DFT results

Task: estimate the r²SCAN+rVV10 result for tetragonal Ag4Ga (space group I4/m).
Answer: ρ 9.98 g cm⁻³, energy relative to the most stable decomposition products 22 meV atom⁻¹, crystal binding energy relative to isolated atoms 3.14 eV atom⁻¹ and density of states at the Fermi energy 0.26 per eV per atom

Q: What does r2SCAN give for the (010) orthorhombic In5Pb surface (space group Cmmm)?
A: The surface energy per unit area is 0.36 J/m2.

Task: estimate the r2SCAN result for interstitial Fe in Ti8C3N2 (space group C2/m).
Answer: Eb of one added Fe atom -3.45 eV, relaxation volume of one Fe interstitial 11.9 Å³ and ΔM_tot of the cell on adding one Fe atom 0.00 μB

Task: estimate the r2SCAN result for SrZr27Ti26C54 (space group P-1).
Answer: formation energy per atom -0.86 eV atom⁻¹

Task: estimate the r2SCAN result for Ru2BeSi (space group Fm-3m).
Answer: net spin moment 0.00 μB per atom

Q: What does r2SCAN give for orthorhombic Ag8Hg3MnGe4O16 (space group Imm2)?
A: The ρ is 7.28 g cm⁻³, the crystal binding energy relative to isolated atoms is 3.66 eV atom⁻¹ and the density of states at the Fermi energy is 0.06 per eV per atom.

Q: What does r2SCAN give for the (011) surface of BaRh3Si2 (space group Imma)?
A: The surface energy per unit area is 1.38 J/m2.

Q: What does r2SCAN give for Va_O (q = 0) in orthorhombic Ag4Bi2O5 (space group Pnna) (O-rich)?
A: The E_form is 2.36 eV.